r²SCAN+rVV10 gives wurtzite GaN with Li on 4.17% of the cation sites and Zr on 8.33% of the cation sites (stress-free, one quasi-random Ga42Zr4Li2N48 cell) an average volume per cation of 23.27 Å^3, a lattice constant ratio (c/a) of 1.616 and a mean u parameter of 0.3787. ωB97M-V/SMD//B3LYP-D4 gives Ge–H bond cleavage in Ge(OH)₃-H by HF₂⁻ in aqueous solution (3 further explicit waters, etchant at 1 mol/L, associative path) (remark: this method missed its lab check; ωB97M-V's barriers for Ge and SiGe are far above those from measured etch rates) a gas-phase electronic term ΔE‡_gas of the Gibbs energy of activation at 25 °C of -23.7 kJ mol⁻¹, a continuum solvation contribution to ΔG‡ at 25 °C of 75.6 kJ mol⁻¹, a ΔZPE‡ at 25 °C of 6.5 kJ mol⁻¹, a finite-temperature enthalpy correction to the Gibbs free energy barrier (without ZPVE) at 25 °C of -1.6 kJ mol⁻¹ and a ΔG‡ − ΔH‡ at 25 °C (entropic term, −TΔS‡) of 55.6 kJ mol⁻¹. PBE0-D3(BJ)//ωB97X-D3(BJ) predicts that the gas-phase ion-pair formation e⁻ + SiF3(OtBu) → SiF3⁻ + OtBu⁺ (rearranged) + e⁻ (remark: not checked against measurements) has a 0 K thermochemical threshold energy of 8.85 eV. transition-state theory on rev-vdW-DF2//r²SCAN+rVV10 predicts that the reaction Ru(tmm)(CO)3 → Ru(tmm)(CO)2* + CO* (Ru(tmm)(CO)3 = tricarbonyl(trimethylenemethane)ruthenium) at a full inhibitor layer of butylphosphonic acid (bound by BuPO3H2 → PC4H10O3* + ½ H2; 5.4 per nm²) on Cu (111), bare (1.48 nm² cell, gas at 10 Pa) (remark: not checked against measurements; a higher saddle may lie on the way; a surface atom is drawn up, over an unknown barrier; an unconfirmed saddle; the inhibitors move aside, over an unknown barrier; with estimated vibrations) has a log10 of the rate constant from the adsorbed state in s⁻¹ at 250 °C of -16.5. rev-vdW-DF2 predicts that the reaction Al(N(CH3)2)2(CH3O)* → Al(N(CH3)2)2* + CH3O* on Al-terminated Al3Ta(110) has an aluminum-oxygen distance in the activated complex (bond being broken) of 2.41 Å, a magnitude of the imaginary frequency at the transition state in the rigid-slab approximation of 23 cm-1 and a zero-point energy correction to the forward activation energy of -0.06 eV. ωB97M-V//r²SCAN+rVV10 gives the reaction BuSH → SBu* + H* (by S-H scission; BuSH = butanethiol) on (0001)-oriented hexagonal La₂O₃ with a hydroxyl-terminated surface carrying 10.0 OH sites per nm² (1.20 nm² cell) (remark: not checked against measurements; the slab has a lower form; the surface has many forms, and lower ones may exist) an energy of the adsorbed products relative to the separated reactants of -1.21 eV. HSE06 on r²SCAN geometries gives a Zn atom (bonded to 4 O; to 5 O without the defect; 2.42 Å from the defect) at an O vacancy holding one H (charge -1; as H on metal; the missing O was bonded to 1 In, 2 Ga and 1 Zn; nearest metals Ga at 1.8 Å, Ga at 2.1 Å, In at 2.3 Å, Zn at 2.4 Å and In at 3.7 Å) in InGaZnO₄ with an amorphous structure (remark: such values missed their lab check; a learned potential made the glass; metals trap two of the electrons, and in HSE06 such forms are almost never as stable as charge +1) a ⁶⁷Zn C_Q of 21.5 MHz. transition-state theory on rev-vdW-DF2//r²SCAN+rVV10 gives the reaction N-H* + MoCl5 → N-MoCl4* + HCl at a full inhibitor layer of 1,2,4-triazole (bound by triazole + NH2* → C2H2N3* + NH3; 3.4 per nm²) on amorphous Si₃N₄ with surface densities of 4.3 NH₂ and 4.3 NH per nm² (1.16 nm² cell, gas at 10 Pa) (remark: not checked against measurements; its edge-sharing tetrahedra may be unusually reactive; one patch of a glass that a learned potential made; the slab has a lower form; with estimated vibrations) a log10 of the rate constant from the adsorbed state in s⁻¹ at 400 °C of -9.2. r²SCAN+rVV10 gives the reaction PH3(g) → PH2* + H* (dissociative adsorption) at the two atoms of the upper terrace's last dimer (bare Si and bare Si) on clean Si(001)-2×1 with rebonded SB steps (4.73 nm² cell) (remark: a bare dimer is flat rather than buckled in some state; the steps were kept buckled, though a level form with spins is lower in some methods) a zero-point vibrational energy (ZPVE) correction to the barrier height, measured from the adsorbed state of -0.09 eV, a ΔZPE of the transition state relative to the separated reactants of 0.00 eV and a ZPE(adsorbed state before reaction) − ZPE(separated reactants) of 0.09 eV. transition-state theory on r²SCAN+rVV10 gives the reaction O-H* + SiMe2(NMe2)2 → O-SiMe2(NMe2)* + HNMe2 (SiMe2(NMe2)2 = bis(dimethylamino)dimethylsilane) on amorphous HfO₂ with 6.7 OH per 100 Å² of surface (1.19 nm² cell, gas at 10 Pa) (remark: this method missed its lab check on sticking probabilities; one patch of a glass that a learned potential made) a k_B T² d ln k/dT for the reaction from the adsorbed state at 250 °C of 0.63 eV, a log10(ν / s⁻¹) of the reaction out of the adsorbed state at 250 °C of 11.0, a log10 of the rate constant from the adsorbed state in s⁻¹ at 250 °C of 4.9, a decadic logarithm of the reverse reaction rate constant, k in s⁻¹, at 250 °C of 2.7 and a base-10 logarithm of the reactive sticking coefficient, 250 °C of -4.4. optB88-vdW//r²SCAN+rVV10 gives the reaction [C4H7O]* + Ru(PhEt)(Et-chd) → [C4H7O]Ru(PhEt)* + Et-chd (Ru(PhEt)(Et-chd) = (1-ethyl-1,4-cyclohexadiene)(ethylbenzene)ruthenium) at a full inhibitor layer of butanal (bound by butanal → C4H7O* + ½ H2; 3.8 per nm²) on bare Ru(0001) (1.57 nm² cell) (remark: not checked against measurements) a ΔE_r for non-interacting reactants going to non-interacting products of 1.05 eV. LAK on r²SCAN geometries predicts that a Ga atom (bonded to 4 O; 3.35 Å from the defect) at an O vacancy holding two H (charge 0; as two H on metals; the missing O was bonded to 1 In and 3 Ga; nearest metals Ga at 2.1 Å, Ga at 2.1 Å, In at 2.3 Å, Ga at 2.8 Å and In at 3.5 Å) in amorphous InGaO_x (In/Ga = 1/5) (remark: such values missed their lab check; a learned potential made the glass) has a ⁷¹Ga QCC (C_Q) of 21.2 MHz. r²SCAN+rVV10 gives a restructured amorphous SiO₂ surface bearing OH groups following uptake of 0.7 HCl per nm² (1.45 nm² cell) (remark: one patch of a glass that a learned potential made) a valence-band maximum (VBM) of the upper half-slab on the absolute vacuum scale of -8.32 eV and an E_LUMO − E_vac for the upper half of the slab of -1.89 eV. r2SCAN gives W segregant at the coincidence interface between Cu(111) and β-Si₃N₄(0001) (one solute atom per 0.50 nm², matched at 9:1 surface cells, rotated by 0°, Si3N4 strained by -0.3% and -0.3%) (remark: not checked against measurements; an idealized interface, with no sites tried inside the Si3N4; the conductor would break within itself first; the fracture surfaces are metastable; includes a transfer of charge that parted faces wouldn't have) a solute free-surface segregation energy, Si₃N₄ fracture surface vs bulk Cu substitutional site (negative if favourable) of -0.74 eV. r2SCAN predicts that Ni substituting for Cu in monoclinic CuAl in C2/m (the 4i Cu site whose nearest neighbor is Al at 2.49 Å, cell with β = 125°) (remark: not checked against measurements) has a relative formation energy of Ni (most stable site = 0) under extreme Cu-rich conditions, at which a native defect forms at no energy cost of 0.05 eV, a relative formation energy of Ni (most stable site = 0) under extreme Al-rich conditions, at which a native defect forms at no energy cost of 0.05 eV and an E_f − E_f,min for Ni sites at mid-range chemical potentials of 0.05 eV. r2SCAN gives Sr/Ti co-substituted wurtzite AlN with cation-site fractions of 12.5% Sr and 12.5% Ti (stress-free, one quasi-random Al36Sr6Ti6N48 cell, single domain) (remark: the same calculation in r2SCAN+rVV10 missed its lab check) a piezo coefficient d33 of 6.3 pm/V, a piezo coefficient d31 of -2.6 pm/V, a piezo coefficient d15 of -3.6 pm/V and a film piezoelectric modulus d33,f under substrate clamping, along c of 4.34 pm/V.